Simulation summary

At the r²SCAN level, rhombohedral Sc$_2$Zn$_{16}$Sn (R3m) shows a Sc 3d PDOS at E$_F$ (states/eV/Sc atom) of 0.78, a Zn 3d PDOS at E$_F$ (states/eV/Zn atom) of 0.006, a Sn 5s PDOS at E$_F$ (states/eV/Sn atom) of 0.035 and a Sn 5p PDOS at E$_F$ (states/eV/Sn atom) of 0.17.

According to r²SCAN, NbV3W4 (P4/mmm) has a Nb 4d PDOS at E$_F$ (states/eV/Nb atom) of 0.45, a V 3d PDOS at E$_F$ (states/eV/V atom) of 0.81 and a W 5d PDOS at E$_F$ (states/eV/W atom) of 0.58.

At the r²SCAN level, orthorhombic RhAu$_3$Zn$_7$ (Cmcm) shows a Rh 4d PDOS at E$_F$ (states/eV/Rh atom) of 0.42, an Au 5d PDOS at E$_F$ (states/eV/Au atom) of 0.067 and a Zn 3d PDOS at E$_F$ (states/eV/Zn atom) of 0.007.

At the r²SCAN level, Ba3Ru2IrO9 (R-3m) shows a Ba 5d PDOS at E$_F$ (states/eV/Ba atom) of 0.024, a Ru 4d PDOS at E$_F$ (states/eV/Ru atom) of 0.68, an Ir 5d PDOS at E$_F$ (states/eV/Ir atom) of 0.42 and an O 2p PDOS at E$_F$ (states/eV/O atom) of 0.11.

At the r²SCAN level, orthorhombic Mn$_3$N$_4$ (Pnma) shows a Mn 3d PDOS at E$_F$ (states/eV/Mn atom) of 0.33 and a N 2p PDOS at E$_F$ (states/eV/N atom) of 0.074.

According to r²SCAN, hexagonal YNi$_3$Si$_2$ (P6$_3$/mmc) has an Y 4d PDOS at E$_F$ (states/eV/Y atom) of 0.87, a Ni 3d PDOS at E$_F$ (states/eV/Ni atom) of 0.54 and a Si 3p PDOS at E$_F$ (states/eV/Si atom) of 0.32.

At the r²SCAN level, rhombohedral Ti$_5$Al$_2$C$_2$N (R$\bar{3}$m) shows a Ti 3d PDOS at E$_F$ (states/eV/Ti atom) of 0.69, an Al 3p PDOS at E$_F$ (states/eV/Al atom) of 0.15, a C 2p PDOS at E$_F$ (states/eV/C atom) of 0.032 and a N 2p PDOS at E$_F$ (states/eV/N atom) of 0.026.

According to r²SCAN, tetragonal Mg$_2$Pd$_5$Ag (I4/mmm) has a Pd 4d PDOS at E$_F$ (states/eV/Pd atom) of 0.78 and an Ag 4d PDOS at E$_F$ (states/eV/Ag atom) of 0.055.

According to r²SCAN, orthorhombic WNi$_2$ (Immm) has a W 5d PDOS at E$_F$ (states/eV/W atom) of 0.66 and a Ni 3d PDOS at E$_F$ (states/eV/Ni atom) of 0.46.

According to r²SCAN, orthorhombic LaNiAl$_4$ (Cmcm) has a La 5d PDOS at E$_F$ (states/eV/La atom) of 0.47, a La 4f PDOS at E$_F$ (states/eV/La atom) of 0.090, a Ni 3d PDOS at E$_F$ (states/eV/Ni atom) of 0.27 and an Al 3p PDOS at E$_F$ (states/eV/Al atom) of 0.23.

At the r²SCAN level, tetragonal Rh$_2$PtSn (P4/mmm) shows a Rh 4d PDOS at E$_F$ (states/eV/Rh atom) of 0.83, a Pt 5d PDOS at E$_F$ (states/eV/Pt atom) of 0.42, a Sn 5s PDOS at E$_F$ (states/eV/Sn atom) of 0.24 and a Sn 5p PDOS at E$_F$ (states/eV/Sn atom) of 0.19.

At the r²SCAN level, rhombohedral CrSnSe$_3$ (R$\bar{3}$) shows a Cr 3d PDOS at E$_F$ (states/eV/Cr atom) of 0.37, a Sn 5s PDOS at E$_F$ (states/eV/Sn atom) of 0.35, a Sn 5p PDOS at E$_F$ (states/eV/Sn atom) of 0.050 and a Se 4p PDOS at E$_F$ (states/eV/Se atom) of 0.36.